{"compound": "Sr₂CaSnTe₄", "space_group": "P2/m", "system": "point defect Pb_Sn, 1 in 4", "method": "PBEsol", "energy of substitution [eV]": -0.27}
{"compound": "MgZnO₂", "space_group": "P3m1", "system": "point defect Al_Zn, 1 in 9", "method": "r2SCAN+D3(BJ)", "remark": "doubtful: it includes the strain energy of another functional's geometry", "energy of substitution [eV]": -2.38}
{"compound": "BaNbNiAs₂", "space_group": "I-4m2", "system": "point defect P_As, 1 in 10", "method": "HSE06", "energy of substitution [eV]": -0.33}
{"compound": "Nb₃Co", "space_group": "Pm-3n", "system": "point defect Ir_Co, 1 in 8", "method": "LDA", "remark": "doubtful: it includes the strain energy of another functional's geometry", "energy of substitution [eV]": -1.36}
{"compound": "HfSi₂", "space_group": "C2/c", "system": "point defect Be_Si (next to 4 Hf and 4 Si), 1 in 20", "method": "r2SCAN", "energy of substitution [eV]": 0.40}
{"compound": "Mn₅B₂Ge", "space_group": "Fmmm", "system": "point defect O_B, 1 in 8", "method": "PBEsol", "energy of substitution [eV]": 1.29}
{"compound": "LaIrSn", "space_group": "P31m", "system": "point defect Zn_Sn, 1 in 9", "method": "PET-OMAD-S (machine-learned potential)", "energy of substitution [eV]": 0.84}
{"compound": "HfTaGaC", "space_group": "P-3m1", "system": "Ge substituting for Ga, 1 in 8", "method": "r2SCAN", "energy of substitution [eV]": -0.05}
{"compound": "YPt₂Si", "space_group": "Pnma", "system": "point defect Al_Si, 1 in 8", "method": "PBEsol", "energy of substitution [eV]": 0.15}
{"compound": "cubic lithium tetracyanoborate (LiBC4N4)", "space_group": "P-43m, cubic", "system": "zinc substituting for boron, sublattice concentration 1/4", "method": "PET-OMat-S (machine-learned potential)", "energy of substitution [eV]": 2.60}
{"compound": "Ba₂Ca₂PBiO", "space_group": "I4mm", "system": "point defect K_Ba (6-fold site), 1 in 10", "method": "optB88-vdW", "remark": "doubtful: it includes the strain energy of another functional's geometry", "energy of substitution [eV]": 1.33}
{"compound": "HfTe3", "space_group": "P21/m", "system": "Zr substituting for Hf, 1 in 8", "method": "rVV10", "energy of substitution [eV]": -0.40}
{"compound": "RuAsO₄", "space_group": "I4₁md", "system": "point defect S_O (next to 2 As and 1 Ru), 1 in 16", "method": "PBEsol", "remark": "doubtful: the cell isn't fully relaxed", "energy of substitution [eV]": 3.10}
{"compound": "Bi₂InS₄I", "space_group": "C2/m", "system": "point defect As_S (next to 1 Bi and 2 In), 1 in 24", "method": "r2SCAN+rVV10", "remark": "doubtful: it includes the strain energy of another functional's geometry", "energy of substitution [eV]": 2.25}
{"compound": "NiVO₄", "space_group": "Imma", "system": "point defect Ti_V, 1 in 6", "method": "r2SCAN", "energy of substitution [eV]": -0.44}
{"compound": "ilmenite-type CaSnO₃", "system": "point defect Bi_Ca, 1 in 8", "method": "HSE06", "remark": "doubtful: it includes the strain energy of another functional's geometry", "energy of substitution [eV]": 7.14}